## Ag2Mg2Sr in I4/mmm
DFT-r2SCAN results
n(Ag 4d) per atom summed over filled states: 9.9
occupied Ag 4d band centre relative to EF: -5.21 eV

## CaK8Se6 in I-42m
r2SCAN+rVV10 results
n(K 3p) per atom summed over filled states: 6.0
occupied K 3p band centre relative to EF: -13.36 eV
n(Se 4p) per atom summed over filled states: 5.2
occupied Se 4p band centre relative to EF: -0.77 eV

## CuPd3Ti2 in P4mm
DFT-r2SCAN results
n(Ti 3d) per atom summed over filled states: 2.8
occupied Ti 3d band centre relative to EF: -2.23 eV
n(Pd 4d) per atom summed over filled states: 9.2
occupied Pd 4d band centre relative to EF: -3.49 eV
n(Cu 3d) per atom summed over filled states: 9.7
occupied Cu 3d band centre relative to EF: -3.10 eV

## Sc2AcK3Te6 in C2/m
r2SCAN+rVV10 results
n(K 3p) per atom summed over filled states: 6.0
centre of gravity of the occupied K 3p states with respect to the top of the valence band: -13.86 eV
n(Sc 3d) per atom summed over filled states: 1.6
centre of gravity of the occupied Sc 3d states with respect to the top of the valence band: -1.75 eV
n(Ac 6d) per atom summed over filled states: 1.9
n(Ac 5f) per atom summed over filled states: 0.5